Relaxed structures from a DFT study of interstitial H near the interface of pseudomorphic Ge on Si(001)

They can include metastable forms and reference structures, such as a clean host or a free molecule. Learned potentials proposed many of the starting structures, and made any amorphous part.

A periodic cell (Ge120HSi120, net moment 1 μB), relaxed in HSE06:
241
Lattice="12.174 0 0 0 12.174 0 0 0 33.8162" pbc="T T T"
Ge 7.911 0.61 0.699
Ge 11.563 1.828 0.7
Ge 3.042 3.046 0.7
Ge 6.694 4.262 0.7
Ge 10.346 5.48 0.7
Ge 1.824 6.698 0.7
Ge 5.477 7.915 0.699
Ge 9.129 9.132 0.7
Ge 0.607 10.35 0.699
Ge 4.259 11.567 0.699
Ge 12.172 0.001 2.165
Ge 3.65 1.219 2.164
Ge 7.303 2.436 2.165
Ge 10.955 3.654 2.165
Ge 2.433 4.871 2.165
Ge 6.085 6.088 2.165
Ge 9.737 7.305 2.165
Ge 1.216 8.524 2.165
Ge 4.868 9.741 2.165
Ge 8.52 10.958 2.165
Ge 1.825 0.609 3.624
Ge 5.477 1.826 3.624
Ge 9.13 3.043 3.625
Ge 0.608 4.261 3.624
Ge 4.26 5.478 3.624
Ge 7.911 6.695 3.625
Ge 11.564 7.914 3.624
Ge 3.043 9.13 3.624
Ge 6.694 10.348 3.624
Ge 10.346 11.565 3.624
Ge 6.085 0 5.086
Ge 9.739 1.217 5.087
Ge 1.217 2.435 5.086
Ge 4.87 3.652 5.086
Ge 8.52 4.869 5.087
Ge 0 6.088 5.086
Ge 3.652 7.304 5.087
Ge 7.303 8.521 5.087
Ge 10.954 9.738 5.087
Ge 2.434 10.956 5.086
Ge 7.911 0.608 6.546
Ge 11.566 1.823 6.547
Ge 3.044 3.041 6.546
Ge 6.695 4.258 6.549
Ge 10.348 5.478 6.546
Ge 1.826 6.694 6.548
Ge 5.478 7.911 6.548
Ge 9.129 9.129 6.548
Ge 0.608 10.345 6.546
Ge 4.26 11.563 6.548
Ge 3.652 1.215 8.01
Ge 7.304 2.431 8.012
Ge 10.957 3.651 8.006
Ge 2.437 4.867 8.009
Ge 6.086 6.085 8.011
Ge 9.738 7.302 8.01
Ge 1.218 8.52 8.009
Ge 4.869 9.737 8.011
Ge 8.518 10.956 8.008
Ge 0.001 12.17 8.009
Ge 1.828 0.601 9.471
Ge 5.477 1.82 9.474
Ge 9.133 3.043 9.469
Ge 0.611 4.254 9.467
Ge 4.261 5.474 9.473
Ge 7.912 6.692 9.473
Ge 11.566 7.91 9.469
Ge 3.043 9.127 9.473
Ge 6.695 10.345 9.473
Ge 10.345 11.564 9.467
Ge 9.744 1.219 10.93
Ge 1.216 2.427 10.931
Ge 4.87 3.647 10.935
Ge 8.52 4.865 10.935
Ge 0.003 6.081 10.926
Ge 3.652 7.3 10.935
Ge 7.304 8.519 10.934
Ge 10.953 9.738 10.927
Ge 2.439 10.952 10.939
Ge 6.084 12.168 10.939
Ge 7.917 0.613 12.387
Ge 11.568 1.822 12.398
Ge 3.043 3.031 12.392
Ge 6.695 4.254 12.399
Ge 10.353 5.473 12.388
Ge 1.823 6.692 12.393
Ge 5.477 7.913 12.396
Ge 9.131 9.131 12.392
Ge 0.602 10.35 12.387
Ge 4.265 11.55 12.409
Ge 2.426 4.857 13.848
Ge 9.747 7.3 13.846
Ge 1.209 8.524 13.845
Ge 8.527 10.965 13.845
Ge 3.654 1.209 13.863
Ge 7.303 2.426 13.863
Ge 10.955 3.649 13.857
Ge 6.085 6.084 13.855
Ge 4.875 9.724 13.88
Ge 0.007 12.171 13.863
Ge 1.835 0.595 15.328
Ge 5.482 1.802 15.327
Ge 9.132 3.032 15.319
Ge 0.607 4.253 15.32
Ge 4.26 5.441 15.303
Ge 7.93 6.667 15.302
Ge 11.565 7.911 15.315
Ge 3.029 9.105 15.318
Ge 6.724 10.336 15.317
Ge 10.35 11.563 15.315
Ge 9.742 1.211 16.787
Ge 1.217 2.428 16.787
Ge 4.87 3.634 16.786
Ge 8.52 4.855 16.785
Ge 12.161 6.081 16.781
Ge 3.599 7.247 16.761
Ge 7.382 8.508 16.76
Ge 10.969 9.742 16.782
Ge 2.451 10.94 16.795
Ge 6.09 12.149 16.797
H 5.015 9.321 17.137
Si 5.431 8.053 18.089
Si 7.911 0.617 18.192
Si 11.564 1.827 18.192
Si 3.037 3.051 18.192
Si 6.685 4.278 18.188
Si 10.339 5.478 18.191
Si 1.799 6.685 18.203
Si 9.158 9.137 18.204
Si 0.614 10.354 18.193
Si 4.263 11.565 18.216
Si -0.001 0.004 19.547
Si 3.646 1.231 19.545
Si 7.298 2.449 19.543
Si 10.954 3.655 19.544
Si 6.072 6.127 19.512
Si 1.215 8.528 19.548
Si 8.519 10.965 19.547
Si 2.426 4.87 19.551
Si 9.745 7.306 19.551
Si 4.859 9.77 19.61
Si 1.823 0.616 20.905
Si 5.473 1.838 20.901
Si 9.125 3.052 20.901
Si 0.602 4.262 20.908
Si 4.26 5.5 20.887
Si 7.899 6.713 20.887
Si 11.567 7.916 20.909
Si 3.027 9.134 20.929
Si 6.706 10.362 20.928
Si 10.345 11.571 20.905
Si 8.511 4.883 22.249
Si 6.086 0.019 22.268
Si 9.735 1.226 22.26
Si 1.212 2.438 22.265
Si 4.869 3.67 22.25
Si 12.172 6.09 22.265
Si 3.646 7.306 22.269
Si 7.306 8.527 22.268
Si 10.954 9.745 22.263
Si 2.425 10.969 22.271
Si 7.912 0.622 23.622
Si 11.559 1.833 23.62
Si 3.043 3.055 23.611
Si 6.692 4.272 23.614
Si 10.338 5.487 23.612
Si 1.822 6.697 23.624
Si 5.475 7.92 23.619
Si 9.131 9.135 23.622
Si 0.601 10.357 23.624
Si 4.258 11.574 23.619
Si 12.166 0.008 24.98
Si 3.65 1.228 24.972
Si 7.301 2.447 24.976
Si 10.949 3.661 24.972
Si 2.432 4.873 24.978
Si 6.084 6.094 24.976
Si 9.738 7.309 24.978
Si 1.214 8.528 24.976
Si 4.867 9.747 24.975
Si 8.518 10.964 24.975
Si 1.823 0.617 26.33
Si 5.475 1.834 26.331
Si 9.127 3.052 26.333
Si 0.603 4.266 26.331
Si 4.258 5.484 26.332
Si 7.91 6.702 26.333
Si 11.563 7.918 26.334
Si 3.041 9.137 26.331
Si 6.693 10.354 26.332
Si 10.342 11.572 26.335
Si 6.084 0.007 27.687
Si 9.734 1.224 27.69
Si 1.212 2.44 27.688
Si 4.867 3.658 27.69
Si 8.519 4.877 27.691
Si 12.172 6.091 27.69
Si 3.65 7.31 27.688
Si 7.302 8.528 27.689
Si 10.953 9.744 27.689
Si 2.432 10.964 27.687
Si 7.909 0.614 29.046
Si 11.562 1.831 29.046
Si 3.04 3.049 29.044
Si 6.693 4.266 29.046
Si 10.346 5.483 29.046
Si 1.824 6.7 29.045
Si 5.476 7.918 29.045
Si 9.128 9.135 29.046
Si 0.606 10.353 29.044
Si 4.258 11.571 29.044
Si 12.171 0.004 30.402
Si 3.649 1.222 30.401
Si 7.301 2.439 30.403
Si 10.954 3.657 30.402
Si 2.433 4.874 30.402
Si 6.084 6.092 30.402
Si 9.737 7.309 30.403
Si 1.215 8.527 30.401
Si 4.867 9.744 30.401
Si 8.519 10.961 30.402
Si 1.824 0.612 31.759
Si 5.475 1.83 31.759
Si 9.128 3.047 31.76
Si 0.606 4.264 31.759
Si 4.259 5.482 31.759
Si 7.911 6.699 31.759
Si 11.563 7.917 31.759
Si 3.041 9.134 31.759
Si 6.693 10.351 31.759
Si 10.345 11.568 31.759
Si 6.085 0.003 33.111
Si 9.737 1.22 33.112
Si 1.215 2.438 33.112
Si 4.867 3.655 33.112
Si 8.52 4.872 33.112
Si 12.172 6.09 33.112
Si 3.65 7.308 33.111
Si 7.302 8.525 33.111
Si 10.954 9.742 33.112
Si 2.433 10.96 33.111

A periodic cell (Ge120HSi120, net moment 1 μB), relaxed in HSE06:
241
Lattice="12.174 0 0 0 12.174 0 0 0 33.8162" pbc="T T T"
Ge 7.911 0.61 0.7
Ge 11.563 1.828 0.7
Ge 3.041 3.046 0.7
Ge 6.693 4.263 0.7
Ge 10.345 5.479 0.7
Ge 1.824 6.697 0.7
Ge 5.476 7.915 0.7
Ge 9.128 9.132 0.699
Ge 0.607 10.349 0.7
Ge 4.259 11.567 0.7
Ge 12.17 0.001 2.165
Ge 3.648 1.219 2.164
Ge 7.3 2.436 2.165
Ge 10.952 3.653 2.165
Ge 2.43 4.871 2.166
Ge 6.082 6.088 2.165
Ge 9.735 7.305 2.164
Ge 1.213 8.523 2.165
Ge 4.865 9.74 2.165
Ge 8.518 10.957 2.165
Ge 1.822 0.609 3.624
Ge 5.473 1.828 3.624
Ge 9.125 3.044 3.624
Ge 0.603 4.263 3.625
Ge 4.256 5.48 3.624
Ge 7.908 6.697 3.624
Ge 11.56 7.913 3.624
Ge 3.039 9.131 3.624
Ge 6.691 10.349 3.624
Ge 10.343 11.566 3.624
Ge 6.079 0.001 5.085
Ge 9.731 1.217 5.086
Ge 1.212 2.435 5.085
Ge 4.864 3.654 5.087
Ge 8.515 4.871 5.085
Ge 12.166 6.088 5.088
Ge 3.646 7.305 5.087
Ge 7.297 8.522 5.087
Ge 10.949 9.738 5.085
Ge 2.428 10.956 5.086
Ge 7.904 0.608 6.546
Ge 11.558 1.826 6.544
Ge 3.037 3.045 6.547
Ge 6.69 4.263 6.547
Ge 10.339 5.479 6.549
Ge 1.819 6.696 6.548
Ge 5.471 7.914 6.549
Ge 9.123 9.131 6.547
Ge 0.601 10.346 6.546
Ge 4.254 11.565 6.547
Ge 3.644 1.217 8.007
Ge 7.298 2.436 8.006
Ge 10.949 3.651 8.007
Ge 2.427 4.87 8.01
Ge 6.079 6.088 8.011
Ge 9.727 7.305 8.012
Ge 1.208 8.521 8.011
Ge 4.86 9.739 8.011
Ge 8.508 10.954 8.009
Ge 12.161 12.172 8.005
Ge 1.814 0.605 9.463
Ge 5.471 1.827 9.465
Ge 9.124 3.042 9.469
Ge 0.599 4.261 9.469
Ge 4.252 5.478 9.472
Ge 7.901 6.699 9.476
Ge 11.554 7.913 9.471
Ge 3.033 9.13 9.472
Ge 6.685 10.343 9.476
Ge 10.333 11.567 9.466
Ge 6.081 0.004 10.929
Ge 9.73 1.216 10.935
Ge 1.205 2.429 10.925
Ge 4.865 3.65 10.93
Ge 8.516 4.868 10.929
Ge 12.163 6.086 10.933
Ge 3.646 7.305 10.935
Ge 7.285 8.518 10.947
Ge 10.937 9.741 10.927
Ge 2.426 10.96 10.93
Ge 7.905 0.606 12.397
Ge 11.557 1.827 12.395
Ge 3.034 3.032 12.381
Ge 6.692 4.26 12.389
Ge 10.337 5.479 12.396
Ge 1.816 6.696 12.391
Ge 5.458 7.909 12.416
Ge 9.118 9.13 12.399
Ge 0.588 10.358 12.381
Ge 4.256 11.569 12.386
Ge 2.401 4.848 13.838
Ge 1.168 8.522 13.836
Ge 12.159 0 13.859
Ge 3.645 1.216 13.854
Ge 7.295 2.435 13.856
Ge 10.939 3.65 13.858
Ge 6.058 6.064 13.866
Ge 9.711 7.297 13.861
Ge 4.831 9.746 13.863
Ge 8.501 10.952 13.864
Ge 1.817 0.612 15.313
Ge 5.473 1.821 15.316
Ge 9.118 3.042 15.321
Ge 0.59 4.258 15.316
Ge 4.221 5.426 15.305
Ge 7.885 6.693 15.325
Ge 11.54 7.909 15.317
Ge 2.974 9.154 15.3
Ge 6.672 10.336 15.323
Ge 10.334 11.563 15.32
H 5.039 7.8 15.755
Si 3.76 7.343 16.646
Ge 6.09 -0.001 16.787
Ge 9.738 1.219 16.787
Ge 1.219 2.439 16.785
Ge 4.871 3.639 16.797
Ge 8.535 4.878 16.787
Ge 0.033 6.101 16.782
Ge 7.325 8.53 16.797
Ge 10.965 9.745 16.787
Ge 2.426 10.972 16.798
Si 1.903 6.728 18.138
Si 7.916 0.606 18.194
Si 11.567 1.829 18.19
Si 3.043 3.045 18.198
Si 6.71 4.255 18.193
Si 10.372 5.488 18.188
Ge 5.474 7.912 18.249
Si 9.149 9.137 18.197
Si 0.609 10.358 18.198
Si 4.261 11.579 18.194
Si 7.311 2.431 19.547
Si 10.966 3.659 19.542
Si 2.455 4.895 19.523
Si 9.753 7.307 19.544
Si 1.245 8.524 19.525
Si 8.528 10.958 19.549
Si -0.001 0.008 19.55
Si 3.651 1.224 19.552
Si 6.106 6.043 19.59
Si 4.855 9.786 19.59
Si 1.826 0.613 20.908
Si 5.482 1.829 20.906
Si 9.139 3.047 20.902
Si 0.624 4.278 20.887
Si 4.263 5.468 20.921
Si 7.934 6.694 20.914
Si 11.587 7.912 20.89
Si 3.036 9.144 20.922
Si 6.706 10.36 20.917
Si 10.351 11.571 20.908
Si 6.095 0.01 22.271
Si 9.745 1.224 22.264
Si 1.225 2.449 22.254
Si 4.871 3.646 22.274
Si 8.536 4.868 22.269
Si 0.011 6.092 22.257
Si 3.659 7.309 22.262
Si 7.311 8.523 22.262
Si 10.969 9.739 22.253
Si 2.429 10.966 22.275
Si 7.921 0.618 23.624
Si 11.573 1.836 23.614
Si 3.045 3.042 23.626
Si 6.703 4.264 23.62
Si 10.362 5.481 23.62
Si 1.833 6.699 23.619
Si 5.485 7.916 23.619
Si 9.141 9.133 23.613
Si 0.606 10.353 23.626
Si 4.265 11.569 23.621
Si 0.001 0.009 24.977
Si 3.654 1.218 24.982
Si 7.31 2.441 24.981
Si 10.965 3.656 24.979
Si 2.439 4.873 24.977
Si 6.092 6.09 24.976
Si 9.746 7.308 24.974
Si 1.221 8.524 24.977
Si 4.874 9.742 24.976
Si 8.529 10.959 24.972
Si 1.827 0.61 26.336
Si 5.481 1.83 26.334
Si 9.136 3.049 26.334
Si 0.615 4.264 26.336
Si 4.265 5.481 26.333
Si 7.919 6.699 26.331
Si 11.569 7.916 26.333
Si 3.047 9.133 26.332
Si 6.702 10.351 26.33
Si 10.35 11.571 26.333
Si 6.09 0.002 27.688
Si 9.741 1.222 27.691
Si 1.22 2.437 27.692
Si 4.872 3.655 27.691
Si 8.525 4.874 27.69
Si 0.002 6.09 27.691
Si 3.655 7.307 27.689
Si 7.308 8.525 27.688
Si 10.959 9.743 27.688
Si 2.436 10.957 27.691
Si 7.914 0.612 29.046
Si 11.567 1.829 29.047
Si 3.046 3.046 29.047
Si 6.698 4.264 29.046
Si 10.35 5.482 29.047
Si 1.828 6.699 29.046
Si 5.481 7.916 29.045
Si 9.133 9.134 29.045
Si 0.61 10.35 29.047
Si 4.263 11.567 29.045
Si 0 0.002 30.403
Si 3.653 1.219 30.403
Si 7.304 2.438 30.403
Si 10.957 3.655 30.403
Si 2.435 4.872 30.403
Si 6.088 6.09 30.402
Si 9.74 7.308 30.403
Si 1.218 8.524 30.403
Si 4.87 9.741 30.402
Si 8.522 10.959 30.402
Si 1.826 0.611 31.76
Si 5.478 1.829 31.76
Si 9.13 3.046 31.76
Si 0.608 4.263 31.76
Si 4.261 5.481 31.759
Si 7.913 6.698 31.759
Si 11.565 7.915 31.76
Si 3.044 9.133 31.759
Si 6.696 10.35 31.759
Si 10.348 11.568 31.76
Si 6.086 0.002 33.112
Si 9.737 1.219 33.112
Si 1.216 2.437 33.112
Si 4.867 3.654 33.112
Si 8.52 4.872 33.112
Si 12.172 6.088 33.112
Si 3.651 7.306 33.112
Si 7.303 8.524 33.112
Si 10.955 9.741 33.112
Si 2.433 10.958 33.112

A periodic cell (Ge120HSi120, charge -1), relaxed in HSE06:
241
Lattice="12.174 0 0 0 12.174 0 0 0 33.8162" pbc="T T T"
Ge 7.912 0.609 0.7
Ge 11.564 1.827 0.7
Ge 3.042 3.044 0.7
Ge 6.695 4.261 0.7
Ge 10.346 5.479 0.7
Ge 1.825 6.697 0.7
Ge 5.477 7.914 0.7
Ge 9.129 9.13 0.7
Ge 0.608 10.349 0.7
Ge 4.26 11.566 0.7
Ge -0.001 0.001 2.166
Ge 3.651 1.218 2.166
Ge 7.303 2.435 2.166
Ge 10.955 3.653 2.166
Ge 2.433 4.871 2.166
Ge 6.086 6.087 2.165
Ge 9.738 7.305 2.166
Ge 1.216 8.523 2.166
Ge 4.868 9.74 2.166
Ge 8.52 10.957 2.166
Ge 1.825 0.611 3.627
Ge 5.476 1.828 3.626
Ge 9.129 3.045 3.626
Ge 0.607 4.263 3.626
Ge 4.259 5.48 3.625
Ge 7.911 6.697 3.626
Ge 11.564 7.915 3.626
Ge 3.042 9.133 3.627
Ge 6.694 10.35 3.627
Ge 10.346 11.567 3.625
Ge 6.084 0.002 5.09
Ge 9.736 1.218 5.089
Ge 1.216 2.437 5.09
Ge 4.866 3.654 5.088
Ge 8.52 4.871 5.089
Ge 12.172 6.09 5.089
Ge 3.652 7.307 5.088
Ge 7.302 8.524 5.089
Ge 10.956 9.742 5.089
Ge 2.434 10.959 5.09
Ge 11.563 1.827 6.549
Ge 6.692 4.265 6.549
Ge 1.826 6.697 6.549
Ge 9.129 9.136 6.549
Ge 7.909 0.612 6.552
Ge 3.042 3.046 6.553
Ge 10.345 5.482 6.55
Ge 5.476 7.917 6.553
Ge 0.608 10.351 6.552
Ge 4.259 11.568 6.553
Ge 12.173 0.004 8.015
Ge 3.65 1.221 8.017
Ge 7.298 2.439 8.013
Ge 10.953 3.653 8.009
Ge 2.434 4.874 8.015
Ge 6.085 6.09 8.015
Ge 9.737 7.311 8.012
Ge 1.221 8.523 8.012
Ge 4.868 9.743 8.018
Ge 8.517 10.96 8.014
Ge 1.824 0.611 9.479
Ge 5.475 1.831 9.48
Ge 9.124 3.053 9.471
Ge 0.605 4.259 9.472
Ge 4.259 5.484 9.48
Ge 7.91 6.707 9.475
Ge 11.567 7.914 9.47
Ge 3.042 9.134 9.48
Ge 6.693 10.353 9.481
Ge 10.344 11.571 9.473
Ge 6.084 0.006 10.944
Ge 9.73 1.227 10.931
Ge 1.218 2.439 10.941
Ge 4.866 3.658 10.944
Ge 8.521 4.881 10.935
Ge 12.167 6.083 10.932
Ge 3.653 7.31 10.946
Ge 7.298 8.526 10.946
Ge 10.96 9.742 10.929
Ge 2.433 10.96 10.944
Ge 7.915 0.612 12.401
Ge 11.555 1.834 12.391
Ge 3.043 3.044 12.409
Ge 6.695 4.28 12.397
Ge 10.345 5.482 12.404
Ge 1.816 6.691 12.39
Ge 5.471 7.931 12.417
Ge 9.139 9.132 12.39
Ge 0.604 10.347 12.4
Ge 4.261 11.564 12.408
Ge 12.163 0.01 13.85
Ge 3.654 1.218 13.872
Ge 7.309 2.452 13.85
Ge 10.959 3.656 13.867
Ge 2.434 4.877 13.867
Ge 6.079 6.096 13.873
Ge 9.73 7.308 13.866
Ge 1.218 8.513 13.85
Ge 4.862 9.752 13.893
Ge 8.522 10.949 13.85
Ge 1.799 0.639 15.313
Ge 5.485 1.868 15.314
Ge 9.131 3.048 15.326
Ge 0.609 4.273 15.33
Ge 4.25 5.496 15.339
Ge 7.905 6.708 15.334
Ge 11.561 7.921 15.317
Ge 3.013 9.147 15.332
Ge 6.705 10.374 15.331
Ge 10.343 11.568 15.316
Ge 6.145 0.065 16.761
Ge 9.757 1.223 16.79
Ge 1.235 2.458 16.801
Ge 4.856 3.666 16.801
Ge 8.516 4.872 16.791
Ge 12.168 6.1 16.791
Ge 3.64 7.327 16.799
Ge 7.284 8.536 16.797
Ge 10.937 9.739 16.788
Ge 2.347 10.976 16.762
H 4.794 9.964 17.02
Si 4.368 11.243 17.955
Si 7.937 0.629 18.201
Si 11.581 1.829 18.193
Si 3.067 2.993 18.227
Si 6.697 4.248 18.199
Si 10.345 5.479 18.194
Si 1.825 6.686 18.198
Si 5.467 7.92 18.207
Si 9.118 9.123 18.193
Si 0.574 10.355 18.201
Si 3.704 1.064 19.435
Si 10.957 3.651 19.546
Si 2.442 4.848 19.537
Si 6.087 6.077 19.537
Si 9.737 7.303 19.55
Si 1.22 8.524 19.544
Si 8.517 10.955 19.546
Si 0.004 0.008 19.561
Si 7.299 2.43 19.561
Si 4.881 9.696 19.621
Si 1.872 0.613 20.865
Si 5.438 1.802 20.866
Si 9.129 3.046 20.907
Si 0.616 4.252 20.901
Si 4.263 5.466 20.9
Si 7.908 6.689 20.903
Si 11.568 7.912 20.902
Si 3.033 9.121 20.934
Si 6.705 10.348 20.933
Si 10.343 11.568 20.904
Si 1.226 2.413 22.244
Si 4.871 3.63 22.243
Si 6.085 0.014 22.259
Si 9.736 1.218 22.264
Si 8.523 4.87 22.264
Si 0.003 6.08 22.257
Si 3.647 7.286 22.266
Si 7.314 8.514 22.269
Si 10.957 9.739 22.259
Si 2.427 10.967 22.257
Si 7.909 0.612 23.619
Si 11.571 1.822 23.61
Si 3.044 3.035 23.607
Si 6.69 4.254 23.609
Si 10.351 5.476 23.617
Si 1.824 6.683 23.622
Si 5.477 7.907 23.614
Si 9.138 9.124 23.623
Si 0.608 10.35 23.616
Si 4.261 11.562 23.611
Si 3.651 1.213 24.97
Si 7.304 2.437 24.975
Si 10.959 3.646 24.971
Si 2.434 4.856 24.973
Si 6.087 6.081 24.97
Si 9.746 7.3 24.979
Si 1.218 8.519 24.97
Si 4.869 9.736 24.969
Si 8.521 10.955 24.971
Si 12.17 12.173 24.974
Si 1.826 0.606 26.328
Si 5.476 1.824 26.328
Si 9.131 3.043 26.329
Si 0.609 4.254 26.331
Si 4.26 5.473 26.327
Si 7.913 6.692 26.328
Si 11.57 7.91 26.333
Si 3.044 9.127 26.327
Si 6.695 10.345 26.327
Si 10.345 11.564 26.33
Si 9.738 1.216 27.687
Si 1.216 2.429 27.689
Si 4.869 3.649 27.687
Si 8.523 4.868 27.687
Si 0.003 6.082 27.688
Si 3.652 7.301 27.684
Si 7.304 8.519 27.685
Si 10.956 9.738 27.687
Si 2.434 10.953 27.685
Si 6.086 12.172 27.685
Si 7.911 0.607 29.043
Si 11.564 1.823 29.045
Si 3.043 3.041 29.044
Si 6.695 4.259 29.043
Si 10.349 5.477 29.044
Si 1.827 6.693 29.044
Si 5.478 7.911 29.041
Si 9.13 9.129 29.043
Si 0.608 10.346 29.044
Si 4.26 11.563 29.042
Si 3.652 1.215 30.4
Si 7.303 2.433 30.401
Si 10.956 3.651 30.401
Si 2.435 4.868 30.402
Si 6.086 6.085 30.4
Si 9.739 7.303 30.401
Si 1.217 8.52 30.4
Si 4.869 9.737 30.399
Si 8.521 10.955 30.4
Si -0.001 12.172 30.402
Si 1.825 0.608 31.759
Si 5.477 1.825 31.759
Si 9.13 3.043 31.758
Si 0.608 4.26 31.759
Si 4.261 5.478 31.759
Si 7.912 6.695 31.758
Si 11.565 7.913 31.759
Si 3.043 9.13 31.758
Si 6.695 10.347 31.758
Si 10.347 11.564 31.759
Si 6.086 -0.001 33.111
Si 9.738 1.217 33.111
Si 1.217 2.435 33.111
Si 4.869 3.652 33.112
Si 8.521 4.869 33.111
Si -0.001 6.087 33.111
Si 3.651 7.304 33.111
Si 7.303 8.521 33.111
Si 10.956 9.739 33.112
Si 2.434 10.956 33.111
